Calculated properties

* Nb_Hf-doped HfS₂ (P-3m1) at 11.1% site fraction, 1.7×10²¹ Nb/cm³, layered bulk, neutral dopants in a periodic supercell, undoped r2SCAN+rVV10 lattice parameters, without SOC: TASK on r2SCAN+rVV10 geometries (remark: not checked against measurements; its carriers are neither clearly free nor bound) theoretical mean energy of the second-lowest majority-spin impurity band in the gap (above the valence band edge) 1.60 eV, theoretical bottom of the second-lowest majority-spin impurity band in the gap (above the valence band edge) 1.39 eV, theoretical top of the second-lowest majority-spin impurity band in the gap (above the valence band edge) 1.67 eV, filling of the second-lowest majority-spin impurity band in the gap 0.0 %, share on Nb of the second-lowest majority-spin impurity band in the gap 63 %, share on Nb's neighbors of the second-lowest majority-spin impurity band in the gap 14 %